Relaxed structures from a DFT study of interstitial Ni in GaAl3P4 (P-43m)

They can include metastable forms and reference structures, such as a clean host or a free molecule. Learned potentials proposed many of the starting structures, and made any amorphous part.

A periodic cell (Al18Ga6NiP24, charge +2, net moment 2 μB), relaxed in HSE06 with forces of up to 0.23 eV/Å left:
49
Lattice="-5.4726 -5.4726 5.4726 -5.4726 5.4726 5.4726 -5.4726 0 -10.9453" pbc="T T T"
P -6.868 1.327 -6.854
Al -8.23 -2.76 -5.596
Ga -5.404 0.015 -5.567
Al -8.223 2.707 -5.494
P -9.584 -4.12 -4.123
P -6.834 -1.39 -4.131
P -9.593 1.347 -4.143
P -4.115 1.328 -4.106
Al -11.049 -2.767 -2.777
Ni -8.175 -2.771 -2.787
Al -2.72 -0.023 -2.752
Al -8.21 0.061 -2.764
Al -10.95 2.703 -2.775
Al -5.478 2.705 -2.75
P -9.591 -1.401 -1.387
P -4.074 -1.379 -1.375
P -12.314 1.334 -1.412
P -6.831 1.346 -1.38
P -9.575 4.04 -1.393
Ga -10.995 0.009 0.017
Ga -5.464 -0.027 -0.021
Al -8.192 2.704 -0.018
Al -8.197 -2.766 0.07
P -12.31 -1.418 1.339
P -9.559 1.33 1.336
P -4.108 1.345 1.341
P -6.849 4.078 1.348
P -6.828 -1.381 1.359
Al -5.472 -2.765 2.705
Al -13.684 -0.107 2.711
Al -8.191 -0.019 2.72
Al -2.749 -0.021 2.694
Al -10.838 2.713 2.731
Al -5.473 2.702 2.706
P -6.837 -4.114 4.079
P -9.56 -1.407 4.052
P -4.118 -1.379 4.055
P -6.835 1.347 4.078
P -12.314 1.353 4.086
P -4.085 4.068 4.063
Al -8.219 -2.772 5.449
Ga -5.481 -0.028 5.438
Al -8.191 2.706 5.445
Ga -5.533 5.366 5.367
Ga -10.863 -0.109 5.501
P -6.867 -1.382 6.797
P -9.575 1.358 6.807
P -6.841 4.078 6.831
Al -8.22 -0.021 8.168

A periodic cell (Al18Ga6NiP24, charge +1, net moment 1 μB), relaxed in HSE06 with forces of up to 0.11 eV/Å left:
49
Lattice="-5.4726 -5.4726 5.4726 -5.4726 5.4726 5.4726 -5.4726 0 -10.9453" pbc="T T T"
P -6.856 1.335 -6.859
Al -8.207 -2.753 -5.553
Ga -5.42 0.009 -5.537
Al -8.22 2.706 -5.497
P -9.606 -4.131 -4.142
P -6.834 -1.371 -4.15
P -9.587 1.347 -4.133
P -4.105 1.346 -4.111
Al -11.003 -2.758 -2.761
Ni -8.142 -2.839 -2.83
Al -8.211 0.014 -2.764
Al -2.733 -0.025 -2.759
Al -10.954 2.707 -2.771
Al -5.481 2.709 -2.752
P -9.584 -1.398 -1.395
P -4.098 -1.392 -1.393
P -12.314 1.336 -1.404
P -6.84 1.342 -1.387
P -9.577 4.058 -1.4
Al -8.203 -2.762 0.013
Ga -10.97 -0.007 -0.001
Ga -5.467 -0.025 -0.024
Al -8.199 2.712 -0.027
P -12.315 -1.409 1.339
P -6.837 -1.386 1.344
P -9.563 1.34 1.338
P -4.106 1.344 1.345
P -6.846 4.076 1.35
Al -5.48 -2.762 2.708
Al -13.667 -0.066 2.72
Al -8.198 -0.02 2.712
Al -2.746 -0.024 2.707
Al -10.901 2.704 2.714
Al -5.472 2.704 2.712
P -6.849 -4.121 4.075
P -9.563 -1.402 4.063
P -4.116 -1.39 4.064
P -12.294 1.32 4.112
P -6.839 1.343 4.078
P -4.097 4.072 4.072
Ga -5.476 -0.027 5.444
Al -8.201 2.71 5.439
Ga -5.514 5.404 5.405
Al -8.214 -2.768 5.452
Ga -10.873 -0.082 5.503
P -6.858 -1.387 6.807
P -9.566 1.361 6.821
P -6.851 4.076 6.824
Al -8.215 -0.026 8.18

A periodic cell (Al18Ga6NiP24), relaxed in HSE06:
49
Lattice="-5.4726 -5.4726 5.4726 -5.4726 5.4726 5.4726 -5.4726 0 -10.9453" pbc="T T T"
P -6.845 1.371 -6.845
Al -8.213 -2.735 -5.467
Ga -5.455 0.017 -5.496
Al -8.209 2.731 -5.468
P -9.589 -4.113 -4.113
P -6.835 -1.358 -4.117
P -9.582 1.364 -4.106
Ni -8.182 -2.757 -2.732
Al -10.944 -2.735 -2.739
Al -5.484 -2.737 -2.735
Al -13.679 0.001 -2.735
Al -8.211 -0.004 -2.74
Al -2.743 0.001 -2.737
Al -10.944 2.732 -2.736
Al -5.479 2.731 -2.736
P -9.587 -1.365 -1.364
P -4.112 -1.368 -1.371
P -12.317 1.371 -1.369
P -6.844 1.364 -1.37
P -9.574 4.103 -1.375
Al -8.207 -2.737 -0.004
Ga -10.963 0.016 0.019
Ga -5.474 0.003 0
Al -8.213 2.732 -0.006
P -9.577 -4.101 1.369
P -12.318 -1.372 1.372
P -6.842 -1.368 1.362
P -9.577 1.373 1.373
P -4.104 1.369 1.372
P -6.853 4.096 1.373
Al -5.475 -2.732 2.735
Al -13.681 0.004 2.734
Al -8.211 -0.002 2.732
Al -2.739 -0.002 2.739
Al -5.477 2.732 2.737
P -6.846 -4.099 4.099
P -9.573 -1.378 4.098
P -4.108 -1.369 4.109
P -12.304 1.352 4.12
P -6.848 1.369 4.102
P -4.098 4.095 4.098
Al -8.207 -2.738 5.477
Ga -10.925 -0.026 5.494
Ga -5.478 0.002 5.47
Al -8.214 2.738 5.468
Ga -5.493 5.45 5.452
P -6.841 -1.367 6.841
P -9.574 1.375 6.845
P -6.847 4.096 6.847

A periodic cell (Al18Ga6NiP24, charge -1, net moment 1 μB), relaxed in HSE06:
49
Lattice="-5.4726 -5.4726 5.4726 -5.4726 5.4726 5.4726 -5.4726 0 -10.9453" pbc="T T T"
P -6.84 1.381 -6.858
P -9.582 -1.369 -6.833
Ga -5.45 0.04 -5.499
Al -8.2 2.728 -5.467
Al -8.213 -2.733 -5.447
P -9.594 -4.124 -4.121
P -12.306 -1.368 -4.099
P -6.828 -1.341 -4.122
P -9.58 1.368 -4.107
Al -10.919 -2.736 -2.738
Ni -8.185 -2.749 -2.733
Al -5.506 -2.737 -2.737
Al -8.21 -0.001 -2.739
Al -2.743 -0.006 -2.734
Al -10.942 2.731 -2.73
Al -5.48 2.731 -2.744
P -4.121 -1.369 -1.373
P -9.591 -1.343 -1.359
P -12.331 1.386 -1.365
P -6.844 1.368 -1.369
P -9.571 4.109 -1.38
Al -8.207 -2.733 -0.028
Ga -10.969 0.042 0.023
Ga -5.471 -0.002 0.001
Al -8.223 2.729 -0.008
P -9.564 -4.086 1.364
P -12.321 -1.365 1.374
P -6.843 -1.368 1.361
P -9.584 1.382 1.385
P -4.099 1.364 1.371
P -6.859 4.085 1.381
Al -5.475 -2.731 2.735
Al -13.68 0.023 2.735
Al -8.21 -0.007 2.733
Al -2.741 -0.009 2.739
Al -5.476 2.735 2.736
P -6.844 -4.114 4.097
P -9.562 -1.388 4.099
P -12.297 1.343 4.125
P -6.85 1.364 4.1
P -4.096 4.085 4.092
Ga -5.495 5.423 5.448
Al -8.199 -2.736 5.479
Ga -10.925 -0.053 5.5
Ga -5.481 -0.003 5.47
Al -8.224 2.74 5.465
P -9.576 1.36 6.846
P -6.859 4.085 6.847
Al -8.209 -0.006 8.208

A periodic cell (Al18Ga6NiP24, charge -2), relaxed in HSE06:
49
Lattice="-5.4726 -5.4726 5.4726 -5.4726 5.4726 5.4726 -5.4726 0 -10.9453" pbc="T T T"
P -6.837 1.39 -6.874
P -9.581 -1.373 -6.83
Ga -5.438 0.071 -5.512
Al -8.188 2.724 -5.46
Al -8.212 -2.728 -5.419
P -9.606 -4.137 -4.134
P -12.298 -1.373 -4.091
P -6.816 -1.314 -4.134
P -9.58 1.371 -4.106
Al -5.486 2.731 -2.753
Al -10.886 -2.734 -2.733
Ni -8.185 -2.75 -2.732
Al -5.533 -2.734 -2.738
Al -8.206 0 -2.741
Al -2.744 -0.014 -2.736
Al -10.937 2.73 -2.72
P -4.129 -1.371 -1.377
P -9.593 -1.316 -1.352
P -12.346 1.401 -1.36
P -6.846 1.374 -1.366
P -9.565 4.121 -1.386
Al -8.205 -2.729 -0.054
Ga -5.471 -0.009 0.003
Ga -10.976 0.074 0.028
Al -8.238 2.726 -0.012
P -9.552 -4.07 1.359
P -12.321 -1.352 1.374
P -6.847 -1.372 1.361
P -9.589 1.391 1.402
P -4.099 1.36 1.366
P -6.863 4.073 1.385
Al -5.476 -2.73 2.737
Al -8.208 -0.014 2.739
Al -2.745 -0.016 2.735
Al -13.678 0.051 2.731
Al -5.475 2.735 2.735
P -6.844 -4.13 4.093
P -9.555 -1.4 4.099
P -12.286 1.328 4.137
P -6.85 1.361 4.103
P -4.093 4.073 4.09
Ga -5.507 5.393 5.439
Al -8.187 -2.734 5.481
Ga -10.916 -0.08 5.511
Ga -5.483 -0.012 5.47
Al -8.235 2.74 5.464
P -6.871 4.07 6.85
P -9.577 1.345 6.851
Al -8.21 -0.015 8.209

A periodic cell (Al18Ga6NiP24, charge +3, net moment 3 μB), relaxed in HSE06:
49
Lattice="-5.4726 -5.4726 5.4726 -5.4726 5.4726 5.4726 -5.4726 0 -10.9453" pbc="T T T"
P -6.882 1.322 -6.853
Al -8.196 -2.756 -5.602
Ga -5.402 0.047 -5.565
Al -8.229 2.705 -5.498
P -9.569 -4.116 -4.114
P -6.857 -1.41 -4.111
P -9.593 1.346 -4.145
P -4.113 1.327 -4.092
Al -11.057 -2.761 -2.751
Ni -8.193 -2.801 -2.779
Al -8.21 0.065 -2.762
Al -10.942 2.706 -2.78
Al -2.725 -0.031 -2.749
Al -5.474 2.706 -2.745
P -9.557 -1.419 -1.415
P -4.086 -1.389 -1.38
P -12.306 1.328 -1.435
P -6.824 1.345 -1.379
P -9.59 4.048 -1.38
Ga -11.005 0.044 0.028
Ga -5.459 -0.028 -0.019
Al -8.187 2.706 -0.027
Al -8.22 -2.758 0.074
P -12.293 -1.425 1.322
P -6.824 -1.385 1.348
P -9.535 1.323 1.328
P -4.109 1.347 1.344
P -6.855 4.082 1.348
Al -5.473 -2.762 2.707
Al -13.677 -0.137 2.707
Al -8.186 -0.028 2.72
Al -2.758 -0.028 2.7
Al -10.833 2.709 2.699
Al -5.473 2.703 2.707
P -6.85 -4.098 4.077
P -9.57 -1.39 4.057
P -4.12 -1.389 4.068
P -6.834 1.349 4.074
P -12.326 1.355 4.066
P -4.088 4.079 4.071
Ga -5.481 -0.027 5.434
Al -8.184 2.707 5.439
Ga -5.566 5.365 5.352
Al -8.23 -2.765 5.455
Ga -10.847 -0.104 5.536
P -6.854 -1.386 6.795
P -9.564 1.374 6.816
P -6.845 4.084 6.837
Al -8.217 -0.034 8.167

A periodic cell (Al18Ga6NiP24, charge +2, net moment 2 μB), relaxed in DD-RSH-CAM with forces of up to 0.23 eV/Å left:
49
Lattice="-5.4726 -5.4726 5.4726 -5.4726 5.4726 5.4726 -5.4726 0 -10.9453" pbc="T T T"
P -6.875 1.332 -6.865
Al -8.23 -2.759 -5.605
Ga -5.405 0.028 -5.57
Al -8.223 2.712 -5.502
P -9.603 -4.145 -4.145
P -6.82 -1.375 -4.146
P -4.109 1.333 -4.102
P -9.59 1.359 -4.145
Al -11.059 -2.763 -2.781
Ni -8.181 -2.777 -2.785
Al -2.723 -0.026 -2.753
Al -8.21 0.079 -2.764
Al -10.951 2.706 -2.775
Al -5.471 2.709 -2.748
P -9.595 -1.393 -1.383
P -4.07 -1.382 -1.373
P -12.314 1.334 -1.418
P -6.829 1.356 -1.381
P -9.576 4.04 -1.392
Ga -10.997 0.023 0.026
Ga -5.463 -0.025 -0.02
Al -8.191 2.708 -0.018
Al -8.194 -2.762 0.082
P -12.308 -1.424 1.337
P -9.547 1.333 1.342
P -4.104 1.349 1.344
P -6.824 -1.382 1.367
P -6.852 4.071 1.356
Al -5.47 -2.769 2.708
Al -13.682 -0.118 2.71
Al -8.189 -0.022 2.726
Al -2.75 -0.025 2.69
Al -10.829 2.715 2.73
Al -5.475 2.697 2.707
P -6.843 -4.116 4.071
P -9.556 -1.408 4.056
P -4.119 -1.378 4.052
P -12.294 1.329 4.103
P -6.839 1.349 4.079
P -4.09 4.063 4.056
Al -8.218 -2.777 5.445
Ga -5.483 -0.027 5.44
Al -8.195 2.701 5.449
Ga -5.539 5.364 5.368
Ga -10.866 -0.111 5.509
P -6.876 -1.384 6.795
P -9.571 1.355 6.815
P -6.848 4.069 6.83
Al -8.222 -0.025 8.172

A periodic cell (Al18Ga6NiP24, charge +1, net moment 1 μB), relaxed in DD-RSH-CAM with forces of up to 0.25 eV/Å left:
49
Lattice="-5.4726 -5.4726 5.4726 -5.4726 5.4726 5.4726 -5.4726 0 -10.9453" pbc="T T T"
P -6.861 1.342 -6.866
Al -8.213 -2.751 -5.556
Ga -5.42 0.015 -5.545
Al -8.22 2.708 -5.496
P -6.824 -1.366 -4.157
P -9.608 -4.142 -4.15
P -4.103 1.349 -4.111
P -9.585 1.352 -4.131
Al -11.006 -2.759 -2.768
Ni -8.147 -2.833 -2.827
Al -8.208 0.019 -2.766
Al -2.733 -0.026 -2.761
Al -10.954 2.708 -2.771
Al -5.479 2.71 -2.752
P -9.588 -1.393 -1.391
P -4.091 -1.392 -1.392
P -12.318 1.341 -1.406
P -6.841 1.346 -1.389
P -9.573 4.052 -1.4
Al -8.199 -2.764 0.015
Ga -10.974 -0.001 0.003
Ga -5.466 -0.024 -0.024
Al -8.199 2.711 -0.023
P -12.318 -1.411 1.345
P -6.839 -1.388 1.348
P -9.561 1.343 1.344
P -4.104 1.348 1.347
P -6.848 4.068 1.357
Al -5.48 -2.764 2.707
Al -13.672 -0.068 2.722
Al -8.198 -0.021 2.714
Al -2.746 -0.022 2.704
Al -10.898 2.709 2.719
Al -5.472 2.701 2.714
P -6.854 -4.119 4.069
P -9.557 -1.408 4.062
P -4.116 -1.389 4.057
P -12.281 1.309 4.121
P -6.842 1.345 4.076
P -4.094 4.068 4.068
Ga -5.476 -0.027 5.444
Al -8.202 2.707 5.441
Ga -5.52 5.4 5.399
Al -8.212 -2.77 5.451
Ga -10.872 -0.091 5.506
P -6.862 -1.387 6.808
P -9.564 1.36 6.824
P -6.855 4.072 6.826
Al -8.215 -0.025 8.182

A periodic cell (Al18Ga6NiP24), relaxed in DD-RSH-CAM:
49
Lattice="-5.4726 -5.4726 5.4726 -5.4726 5.4726 5.4726 -5.4726 0 -10.9453" pbc="T T T"
P -6.846 1.376 -6.848
Al -8.215 -2.732 -5.469
Ga -5.455 0.013 -5.495
Al -8.212 2.734 -5.472
P -9.587 -4.113 -4.113
P -6.835 -1.361 -4.114
P -9.575 1.371 -4.1
Ni -8.182 -2.756 -2.733
Al -10.945 -2.734 -2.742
Al -5.482 -2.734 -2.732
Al -13.676 0.001 -2.732
Al -8.209 -0.002 -2.738
Al -2.745 0.001 -2.743
Al -10.949 2.734 -2.738
Al -5.478 2.733 -2.737
P -9.584 -1.366 -1.366
P -4.103 -1.371 -1.373
P -12.322 1.377 -1.368
P -6.848 1.371 -1.371
P -9.571 4.094 -1.378
Al -8.204 -2.734 -0.005
Ga -10.963 0.011 0.017
Ga -5.475 0 -0.002
Al -8.212 2.735 0
P -9.574 -4.094 1.368
P -12.325 -1.376 1.375
P -6.848 -1.369 1.371
P -1.383 -1.379 1.374
P -9.579 1.377 1.375
P -4.099 1.369 1.371
P -6.849 4.093 1.379
Al -5.477 -2.734 2.736
Al -13.683 0.003 2.737
Al -8.214 0.002 2.732
Al -2.738 0 2.74
Al -5.474 2.727 2.736
P -6.853 -4.101 4.092
P -9.569 -1.381 4.095
P -4.105 -1.371 4.101
P -12.304 1.353 4.118
P -6.85 1.37 4.1
P -4.098 4.094 4.094
Al -8.207 -2.739 5.474
Ga -10.924 -0.024 5.493
Ga -5.474 0.001 5.472
Al -8.217 2.733 5.469
Ga -5.493 5.451 5.453
P -6.846 -1.371 6.843
P -9.57 1.373 6.854

A periodic cell (Al18Ga6NiP24), relaxed in DD-RSH-CAM:
49
Lattice="-5.4726 -5.4726 5.4726 -5.4726 5.4726 5.4726 -5.4726 0 -10.9453" pbc="T T T"
P -6.857 1.375 -6.855
Al -8.221 -2.733 -5.5
Ga -5.422 0.068 -5.522
Al -8.214 2.727 -5.477
P -9.607 -4.133 -4.125
P -6.816 -1.335 -4.13
P -9.587 1.386 -4.11
Ni -8.19 -2.757 -2.734
Al -10.983 -2.734 -2.742
Al -2.734 -0.007 -2.737
Al -8.21 0.069 -2.739
Al -10.954 2.728 -2.737
Al -5.472 2.728 -2.738
P -4.091 -1.362 -1.362
P -9.6 -1.336 -1.351
P -12.334 1.38 -1.375
P -6.837 1.386 -1.362
P -9.576 4.074 -1.371
Al -8.201 -2.734 0.027
Ga -5.471 -0.001 0.002
Ga -10.996 0.066 0.046
Al -8.209 2.728 0.004
P -9.562 -4.092 1.377
P -12.318 -1.397 1.367
P -6.837 -1.363 1.382
P -1.394 -1.385 1.379
P -9.567 1.375 1.382
P -4.098 1.367 1.368
P -6.849 4.087 1.387
Al -5.476 -2.736 2.735
Al -13.683 -0.042 2.735
Al -8.205 -0.004 2.742
Al -2.747 -0.005 2.732
Al -10.912 2.737 2.742
Al -5.473 2.725 2.736
P -6.851 -4.105 4.09
P -9.558 -1.388 4.093
P -4.116 -1.365 4.092
P -12.286 1.335 4.129
P -6.85 1.368 4.1
P -4.1 4.089 4.086
Ga -5.522 5.414 5.429
Al -8.205 -2.742 5.474
Ga -10.897 -0.061 5.517
Ga -5.479 0 5.468
Al -8.216 2.731 5.47
P -6.858 -1.363 6.834
P -9.569 1.369 6.855
Al -8.214 -0.007 8.208

A periodic cell (Al18Ga6NiP24, charge -1, net moment 1 μB), relaxed in DD-RSH-CAM:
49
Lattice="-5.4726 -5.4726 5.4726 -5.4726 5.4726 5.4726 -5.4726 0 -10.9453" pbc="T T T"
P -6.847 1.377 -6.859
P -9.574 -1.373 -6.841
P -9.567 4.085 -6.848
Al -8.211 -2.734 -5.452
Ga -5.449 0.04 -5.499
Al -8.2 2.726 -5.465
P -9.593 -4.121 -4.119
P -12.311 -1.372 -4.094
P -6.83 -1.344 -4.12
P -9.578 1.37 -4.104
Al -10.924 -2.738 -2.735
Ni -8.185 -2.75 -2.734
Al -5.5 -2.738 -2.738
Al -8.209 0.005 -2.739
Al -2.736 -0.008 -2.735
Al -10.942 2.728 -2.729
Al -5.483 2.727 -2.747
P -4.112 -1.372 -1.378
P -9.586 -1.348 -1.363
P -12.335 1.382 -1.37
P -6.846 1.371 -1.367
P -9.57 4.104 -1.38
Al -8.209 -2.737 -0.023
Ga -10.968 0.041 0.02
Ga -5.471 -0.009 0.003
Al -8.224 2.727 -0.007
P -9.561 -4.091 1.371
P -12.322 -1.367 1.374
P -6.854 -1.372 1.368
P -9.578 1.378 1.388
P -4.1 1.372 1.368
P -6.855 4.085 1.376
Al -5.477 -2.724 2.735
Al -13.681 0.02 2.735
Al -8.208 -0.006 2.742
Al -2.744 -0.007 2.731
Al -5.474 2.739 2.736
P -6.849 -4.104 4.094
P -9.568 -1.391 4.094
P -12.299 1.345 4.122
P -6.848 1.373 4.101
Ga -5.5 5.429 5.446
Al -8.201 -2.729 5.477
Ga -10.918 -0.046 5.501
Ga -5.48 -0.009 5.468
Al -8.221 2.744 5.467
P -9.572 1.37 6.852
P -6.857 4.084 6.851
Al -8.214 -0.008 8.207

A periodic cell (Al18Ga6NiP24, charge -1, net moment 1 μB), relaxed in DD-RSH-CAM:
49
Lattice="-5.4726 -5.4726 5.4726 -5.4726 5.4726 5.4726 -5.4726 0 -10.9453" pbc="T T T"
P -6.857 1.378 -6.868
Al -8.217 -2.735 -5.477
Ga -5.418 0.095 -5.526
Al -8.2 2.721 -5.469
P -9.614 -4.142 -4.132
P -6.812 -1.316 -4.136
P -9.589 1.386 -4.112
Ni -8.192 -2.755 -2.735
Al -10.956 -2.738 -2.735
Al -2.728 -0.016 -2.732
Al -8.208 0.073 -2.74
Al -10.948 2.724 -2.726
Al -5.478 2.724 -2.749
P -4.102 -1.365 -1.369
P -12.348 1.386 -1.376
P -6.835 1.387 -1.359
P -9.575 4.087 -1.374
P -9.601 -1.317 -1.348
Al -8.205 -2.735 0.003
Ga -5.469 -0.011 0.005
Ga -10.998 0.095 0.047
Al -8.225 2.722 -0.003
P -9.548 -4.086 1.378
P -12.315 -1.383 1.366
P -6.845 -1.366 1.379
P -9.568 1.377 1.397
P -4.099 1.369 1.364
P -6.856 4.076 1.384
Al -5.476 -2.729 2.735
Al -13.682 -0.022 2.734
Al -2.753 -0.012 2.724
Al -10.937 2.734 2.736
Al -5.473 2.735 2.735
Al -8.201 -0.012 2.751
P -6.849 -4.111 4.09
P -9.558 -1.399 4.094
P -4.111 -1.368 4.096
P -12.279 1.326 4.135
P -6.847 1.371 4.102
P -4.095 4.078 4.091
Ga -5.527 5.394 5.425
Al -8.197 -2.733 5.476
Ga -10.893 -0.08 5.523
Ga -5.483 -0.009 5.465
Al -8.224 2.74 5.467
P -6.848 -1.366 6.844
P -9.57 1.363 6.854
P -6.87 4.076 6.855
Al -8.222 -0.016 8.204

A periodic cell (Al18Ga6NiP24, charge -2), relaxed in DD-RSH-CAM:
49
Lattice="-5.4726 -5.4726 5.4726 -5.4726 5.4726 5.4726 -5.4726 0 -10.9453" pbc="T T T"
P -6.846 1.386 -6.871
P -9.564 4.075 -6.851
P -9.573 -1.376 -6.834
Ga -5.44 0.071 -5.509
Al -8.19 2.723 -5.459
Al -8.208 -2.734 -5.429
P -9.603 -4.133 -4.129
P -12.304 -1.375 -4.086
P -6.823 -1.322 -4.129
P -9.58 1.373 -4.106
Al -5.486 2.725 -2.753
Ni -8.186 -2.754 -2.733
Al -10.898 -2.739 -2.731
Al -5.524 -2.739 -2.742
Al -8.209 0.01 -2.742
Al -2.734 -0.016 -2.727
Al -10.939 2.724 -2.721
P -4.123 -1.376 -1.381
P -9.589 -1.326 -1.357
P -12.347 1.39 -1.368
P -6.844 1.371 -1.368
P -9.567 4.113 -1.385
Al -8.213 -2.738 -0.045
Ga -5.468 -0.016 0.007
Ga -10.974 0.073 0.027
Al -8.232 2.723 -0.015
P -9.55 -4.082 1.371
P -12.32 -1.358 1.375
P -6.856 -1.376 1.364
P -9.578 1.387 1.399
P -4.098 1.368 1.37
P -6.864 4.076 1.381
Al -5.476 -2.718 2.736
Al -13.679 0.043 2.733
Al -8.204 -0.014 2.744
Al -2.748 -0.017 2.73
Al -5.475 2.746 2.735
P -6.847 -4.111 4.095
P -9.561 -1.399 4.094
P -12.29 1.335 4.132
P -6.849 1.37 4.1
Ga -5.51 5.401 5.435
Al -8.195 -2.722 5.482
Ga -10.911 -0.074 5.512
Ga -5.485 -0.017 5.466
Al -8.226 2.751 5.463
P -9.573 1.362 6.848
P -6.863 4.075 6.853
Al -8.219 -0.016 8.203

A periodic cell (Al18Ga6NiP24, charge +3, net moment 3 μB), relaxed in DD-RSH-CAM:
49
Lattice="-5.4726 -5.4726 5.4726 -5.4726 5.4726 5.4726 -5.4726 0 -10.9453" pbc="T T T"
P -6.884 1.331 -6.867
Al -8.204 -2.756 -5.603
Ga -5.414 0.035 -5.564
Al -8.229 2.705 -5.508
P -9.599 -4.145 -4.148
P -6.819 -1.38 -4.146
P -4.108 1.333 -4.099
P -9.587 1.357 -4.143
Al -11.056 -2.762 -2.761
Ni -8.2 -2.792 -2.771
Al -2.726 -0.032 -2.756
Al -8.207 0.052 -2.764
Al -10.95 2.703 -2.781
Al -5.468 2.703 -2.749
P -9.596 -1.386 -1.382
P -4.076 -1.381 -1.377
P -12.307 1.335 -1.426
P -6.829 1.358 -1.384
P -9.584 4.042 -1.384
Ga -10.995 0.035 0.032
Ga -5.46 -0.037 -0.018
Al -8.184 2.706 -0.018
Al -8.213 -2.758 0.076
P -12.302 -1.427 1.327
P -9.532 1.334 1.34
P -4.104 1.358 1.341
P -6.827 -1.382 1.36
P -6.845 4.08 1.359
Al -5.471 -2.77 2.71
Al -13.679 -0.14 2.709
Al -8.187 -0.031 2.727
Al -2.756 -0.031 2.689
Al -10.832 2.713 2.708
Al -5.472 2.693 2.709
P -6.851 -4.107 4.065
P -9.562 -1.397 4.061
P -4.116 -1.379 4.058
P -12.29 1.329 4.097
P -6.84 1.358 4.078
P -4.094 4.077 4.058
Al -8.217 -2.776 5.444
Ga -5.484 -0.036 5.435
Al -8.198 2.697 5.449
Ga -5.55 5.375 5.363
Ga -10.861 -0.099 5.521
P -6.867 -1.381 6.798
P -9.566 1.366 6.826
P -6.851 4.08 6.826
Al -8.216 -0.03 8.175
